Computed values

* Ir2As2TeSe [P21]: MACE-MPA-0 (machine-learned potential) bulk modulus K 146 GPa
* Sc₅MnCu₄ [P4/mmm, tetragonal]: MACE-MPA-0 (machine-learned potential) bulk modulus K 67 GPa
* strontium thioaluminate [I422, tetragonal]: r2SCAN meta-GGA bulk modulus K 40 GPa
* Mg4Se3S [R3m]: HSE06 hybrid DFT bulk modulus K 38 GPa
* Ca4Au5In [P4/mmm]: PET-MAD-S 1.6 (machine-learned potential) bulk modulus K 55 GPa
* Co3Cu5 [R-3m]: MEAM (force field) bulk modulus K 180 GPa
* Pt₃Au₂Cu₄ [C2/m, monoclinic]: PET-OMat-S (machine-learned potential) bulk modulus K 172 GPa
* Ti₂Ni₃ [Cmcm, orthorhombic]: DFT (PBEsol) bulk modulus K 183 GPa
* Rb₂KNb₃O₉ [P3m1, trigonal]: DFT (PBEsol) bulk modulus K 113 GPa
* Sr₄Pb₄S₄Te₃Se [R3m, rhombohedral]: MACE-MPA-0 (machine-learned potential) bulk modulus K 37 GPa
* BaRh₂Zn₂ [I4/mmm, tetragonal]: PET-OMat-S (machine-learned potential) (remark: doubtful: the cell is unstable against strain in DFT) bulk modulus K 41 GPa
* Fe₁₃CoIr₂ [P4/mmm, tetragonal]: PET-OMat-S (machine-learned potential) bulk modulus K 154 GPa
* ordered Sc₀.₅Al₀.₅N [Pmc2₁, orthorhombic]: DFT (PBEsol) (remark: doubtful) bulk modulus K 130 GPa
* CrMoCN [P3m1, trigonal]: DFT (PBEsol) bulk modulus K 367 GPa
* AgSnAsTe₃ [P2₁/m, monoclinic]: DFT (PBEsol) bulk modulus K 38 GPa
* Al6PAs3Sb2 [Pm]: DFT (PBEsol) bulk modulus K 66 GPa
* TiNi5 [F-43m]: SevenNet-l3i5 (machine-learned potential) bulk modulus K 228 GPa
* Cu₂HgSiS₄ [I4̄2m, tetragonal]: PET-OMAD-S (machine-learned potential) bulk modulus K 81 GPa
* Fe₄CoIr₇ [Cmmm, orthorhombic]: DFT (PBEsol) (remark: not the ground state) bulk modulus K 241 GPa
* LiScZrCoCu₂Al₃ [Pm, monoclinic]: PET-OMat-S (machine-learned potential) bulk modulus K 93 GPa
* TaNb2Si2Ge4 [P1]: DFT (PBEsol) bulk modulus K 171 GPa
* AuTlS₂ [P4/mbm, tetragonal]: MACE-MPA-0 (machine-learned potential) bulk modulus K 21 GPa
* Ti₃WRu₂ [P4/mmm, tetragonal]: DFT (PBEsol) bulk modulus K 225 GPa
* TiAg2 [P6/mmm]: PET-OMAD-S (machine-learned potential) bulk modulus K 119 GPa
* Sc₆AsP₂Sb₂Bi [C2/m, monoclinic]: PET-MAD-S 1.6 (machine-learned potential) bulk modulus K 79 GPa
* Ba2PbF6 [Immm]: r2SCAN meta-GGA bulk modulus K 67 GPa
* Rb2ZrCl6 [I4/m]: MACE-MPA-0+D3(BJ) (machine-learned potential) bulk modulus K 15 GPa
* AlVO4 [F-43m]: MACE-MPA-0 (machine-learned potential) bulk modulus K 94 GPa
* MgSnCoF₆ [P312, trigonal]: DFT (PBEsol) bulk modulus K 75 GPa
* CdHg₂Zn₃Te₆ [P31m, trigonal]: Stillinger-Weber (force field) bulk modulus K 48 GPa
* Ta₃W₂Mo [P2/m, monoclinic]: EAM (force field) bulk modulus K 239 GPa
* SrPdF₆ [R3̄m, rhombohedral]: DFT (PBEsol) bulk modulus K 59 GPa